{"compound": "the gas-phase reaction GeCl4(PH3) → GeCl4 + PH3", "method": "PBE0-D3(BJ)", "remark": "a ligand is only loosely held", "Ge-P distance to the leaving ligand in the reactant [Å]": 4.079, "total Wiberg-Mayer bond order to the leaving ligand": 0.00, "Bader charge on the leaving ligand in the reactant [e]": 0.01, "electronic dissociation energy to unrelaxed fragments [kJ/mol]": 10}